Calculated properties

When LiMgHgBi (space group F$\bar{4}$3m) is calculated with DFT-r2SCAN, the m$_{e}$* (DOS) is 1.8 m0, the effective DOS N$_{c}$ (T = 300 K) is 5.9e+19 per cm³, the spacing of the two lowest CBs is 0.78 eV, the valence-band hole effective mass is 0.10 m0, the m*$_{DOS}$,h is 0.60 m0 and the effective density of states in the valence band at room temperature is 1.2e+19 per cm³.

When VP2O7 (space group P21/c) is calculated with r2SCAN+U, the m$_{e}$* (DOS) is 16 m0, the effective DOS N$_{c}$ (T = 300 K) is 1.6e+21 per cm³, the energy offset of the next same-spin conduction band is 0.00 eV, the valence-band hole effective mass is 9.5 m0, the m*$_{DOS}$,h is 17 m0 and the effective density of states in the valence band at room temperature is 1.8e+21 per cm³.

We ran r2SCAN+rVV10 on Cs3Sr2PaS6 (space group C2/m) and found that its m$_{e}$* (DOS) is 20 m0, its effective DOS N$_{c}$ (T = 300 K) is 2.2e+21 per cm³, its spacing of the two lowest CBs is 0.16 eV, its valence-band hole effective mass is 2.9 m0, its m*$_{DOS}$,h is 5.8 m0 and its effective density of states in the valence band at room temperature is 3.5e+20 per cm³.

When BaCa$_{2}$MoO$_{6}$ (space group R$\bar{3}$) is calculated with DFT-r2SCAN, the m$_{e}$* (DOS) is 3.4 m0, the effective DOS N$_{c}$ (T = 300 K) is 1.6e+20 per cm³, the spacing of the two lowest CBs is 0.14 eV, the valence-band hole effective mass is 5.8 m0, the m*$_{DOS}$,h is 18 m0 and the effective density of states in the valence band at room temperature is 1.9e+21 per cm³.

We ran r2SCAN+rVV10 on LaCuTe$_{2}$ (space group P$\bar{4}$2$_{1}$m) and found that its m$_{e}$* (DOS) is 0.41 m0, its effective DOS N$_{c}$ (T = 300 K) is 6.7e+18 per cm³, its spacing of the two lowest CBs is 0.22 eV, its valence-band hole effective mass is 1.0 m0, its m*$_{DOS}$,h is 2.0 m0 and its effective density of states in the valence band at room temperature is 7.1e+19 per cm³.

We ran r2SCAN+rVV10 on C22H34Cu2I2O4S4 (space group C2/m) and found that its m$_{e}$* (DOS) is 8.0 m0, its effective DOS N$_{c}$ (T = 300 K) is 5.6e+20 per cm³, its spacing of the two lowest CBs is 0.40 eV, its valence-band hole effective mass is 33 m0, its m*$_{DOS}$,h is 12 m0 and its effective density of states in the valence band at room temperature is 1e+21 per cm³.

We ran DFT-r2SCAN on Ca$_{6}$Mg$_{5}$Al$_{2}$Si$_{11}$O$_{36}$ (space group P1) and found that its m$_{e}$* (DOS) is 0.46 m0, its effective DOS N$_{c}$ (T = 300 K) is 7.9e+18 per cm³, its spacing of the two lowest CBs is 0.59 eV, its valence-band hole effective mass is 30 m0, its m*$_{DOS}$,h is 12 m0 and its effective density of states in the valence band at room temperature is 1.1e+21 per cm³.

When CsCoIO6 (space group P312) is calculated with DFT-r2SCAN, the m$_{e}$* (DOS) is 23 m0, the effective DOS N$_{c}$ (T = 300 K) is 2.7e+21 per cm³, the energy offset of the next same-spin conduction band is 0.00 eV, the valence-band hole effective mass is 18 m0, the m*$_{DOS}$,h is 13 m0 and the effective density of states in the valence band at room temperature is 1.2e+21 per cm³.

When Ra$_{2}$PoO$_{4}$ (space group I4/mmm) is calculated with DFT-r2SCAN, the m$_{e}$* (DOS) is 0.33 m0, the effective DOS N$_{c}$ (T = 300 K) is 4.8e+18 per cm³, the spacing of the two lowest CBs is 0.42 eV, the valence-band hole effective mass is 0.14 m0, the m*$_{DOS}$,h is 0.59 m0 and the effective density of states in the valence band at room temperature is 1.1e+19 per cm³.

We ran DFT-r2SCAN on NiInCr$_{4}$S$_{8}$ (space group F$\bar{4}$3m) and found that its m$_{e}$* (DOS) is 2.1 m0, its effective DOS N$_{c}$ (T = 300 K) is 7.8e+19 per cm³, its energy offset of the next same-spin conduction band is 0.04 eV, its valence-band hole effective mass is 4.7 m0, its m*$_{DOS}$,h is 7.3 m0 and its effective density of states in the valence band at room temperature is 5e+20 per cm³.

When AgPdF6 (space group P-1) is calculated with DFT-r2SCAN, the m$_{e}$* (DOS) is 6.8 m0, the effective DOS N$_{c}$ (T = 300 K) is 4.4e+20 per cm³, the energy offset of the next same-spin conduction band is 0.03 eV, the spin splitting between the conduction band edges is 1.27 eV, the valence-band hole effective mass is 9.4 m0 and the m*$_{DOS}$,h is 6.0 m0.

We ran r2SCAN+rVV10 on C22H19CuN3O5S (space group P1) and found that its m$_{e}$* (DOS) is 14 m0, its effective DOS N$_{c}$ (T = 300 K) is 1.3e+21 per cm³, its energy offset of the next same-spin conduction band is 0.32 eV, its spin splitting between the conduction band edges is 0.31 eV, its m*$_{DOS}$,h is 12 m0 and its effective density of states in the valence band at room temperature is 1.1e+21 per cm³.

When Cs2CeAg2S4 (space group No. 12) is calculated with r2SCAN+rVV10, the m$_{e}$* (DOS) is 27 m0, the effective DOS N$_{c}$ (T = 300 K) is 3.6e+21 per cm³, the spacing of the two lowest CBs is 0.01 eV, the valence-band hole effective mass is 1.6 m0, the m*$_{DOS}$,h is 4.3 m0 and the effective density of states in the valence band at room temperature is 2.2e+20 per cm³.

We ran r2SCAN+U on Cu$_{2}$FeCrO$_{4}$ (space group P$\bar{3}$m1) and found that its m$_{e}$* (DOS) is 5.8 m0, its effective DOS N$_{c}$ (T = 300 K) is 3.5e+20 per cm³, its energy offset of the next same-spin conduction band is 0.00 eV, its spin splitting between the conduction band edges is 1.39 eV, its valence-band hole effective mass is 2.2 m0 and its m*$_{DOS}$,h is 10 m0.

When PaPuMoO$_{6}$ (space group P$\bar{3}$1c) is calculated with DFT-r2SCAN, the m$_{e}$* (DOS) is 2.0 m0, the effective DOS N$_{c}$ (T = 300 K) is 7.2e+19 per cm³, the energy offset of the next same-spin conduction band is 0.03 eV, the spin splitting between the conduction band edges is 0.84 eV, the valence-band hole effective mass is 4.4 m0 and the m*$_{DOS}$,h is 8.2 m0.

We ran r2SCAN+U on Ba$_{2}$SrCo$_{2}$O$_{6}$ (space group R$\bar{3}$m) and found that its m$_{e}$* (DOS) is 43 m0, its effective DOS N$_{c}$ (T = 300 K) is 7e+21 per cm³, its energy offset of the next same-spin conduction band is 0.00 eV, its valence-band hole effective mass is 2.4 m0, its m*$_{DOS}$,h is 6.4 m0 and its effective density of states in the valence band at room temperature is 4.1e+20 per cm³.

We ran DFT-r2SCAN on Na$_{2}$(SH)Br (space group P2$_{1}$/m) and found that its m$_{e}$* (DOS) is 0.35 m0, its effective DOS N$_{c}$ (T = 300 K) is 5.2e+18 per cm³, its spacing of the two lowest CBs is 1.34 eV, its valence-band hole effective mass is 1.9 m0, its m*$_{DOS}$,h is 3.5 m0 and its effective density of states in the valence band at room temperature is 1.7e+20 per cm³.

We ran r2SCAN+rVV10 on Tb$_{4}$OsCl$_{4}$ (space group C2/c) and found that its m$_{e}$* (DOS) is 5.5 m0, its effective DOS N$_{c}$ (T = 300 K) is 3.2e+20 per cm³, its spacing of the two lowest CBs is 0.00 eV, its valence-band hole effective mass is 1.7 m0, its m*$_{DOS}$,h is 4.1 m0 and its effective density of states in the valence band at room temperature is 2.1e+20 per cm³.

When RbAgSbCl$_{6}$ (space group P312) is calculated with r2SCAN+rVV10, the m$_{e}$* (DOS) is 10 m0, the effective DOS N$_{c}$ (T = 300 K) is 8.5e+20 per cm³, the energy offset of the next same-spin conduction band is 3.41 eV, the m*$_{DOS}$,h is 23 m0, the effective density of states in the valence band at room temperature is 2.8e+21 per cm³ and the ΔE to next VB (same spin) is 0.25 eV.

We ran r2SCAN+rVV10 on RbHgNpTe$_{3}$ (space group Cmcm) and found that its m$_{e}$* (DOS) is 0.21 m0, its effective DOS N$_{c}$ (T = 300 K) is 2.3e+18 per cm³, its energy offset of the next same-spin conduction band is 0.60 eV, its spin splitting between the conduction band edges is 0.06 eV, its valence-band hole effective mass is 0.59 m0 and its m*$_{DOS}$,h is 0.82 m0.

We ran r2SCAN+U+rVV10 on KTiSn$_{2}$Cl$_{8}$ (space group P2/m) and found that its m$_{e}$* (DOS) is 2.0 m0, its effective DOS N$_{c}$ (T = 300 K) is 7e+19 per cm³, its energy offset of the next same-spin conduction band is 0.09 eV, its valence-band hole effective mass is 11 m0, its m*$_{DOS}$,h is 11 m0 and its effective density of states in the valence band at room temperature is 8.7e+20 per cm³.

We ran DFT-r2SCAN on Na$_{2}$Se$_{3}$ (space group Pnma) and found that its m$_{e}$* (DOS) is 2.2 m0, its effective DOS N$_{c}$ (T = 300 K) is 8.1e+19 per cm³, its spacing of the two lowest CBs is 0.00 eV, its valence-band hole effective mass is 1.8 m0, its m*$_{DOS}$,h is 2.6 m0 and its effective density of states in the valence band at room temperature is 1e+20 per cm³.

When CsHBrCl (space group Ima2) is calculated with r2SCAN+rVV10, the m$_{e}$* (DOS) is 0.43 m0, the effective DOS N$_{c}$ (T = 300 K) is 7e+18 per cm³, the spacing of the two lowest CBs is 0.63 eV, the valence-band hole effective mass is 2.3 m0, the m*$_{DOS}$,h is 3.3 m0 and the effective density of states in the valence band at room temperature is 1.5e+20 per cm³.

When TlCeP$_{2}$Se$_{6}$ (space group P2$_{1}$/c) is calculated with r2SCAN+rVV10, the m$_{e}$* (DOS) is 17 m0, the effective DOS N$_{c}$ (T = 300 K) is 1.8e+21 per cm³, the energy offset of the next same-spin conduction band is 0.00 eV, the spin splitting between the conduction band edges is 0.60 eV, the m*$_{DOS}$,h is 21 m0 and the effective density of states in the valence band at room temperature is 2.4e+21 per cm³.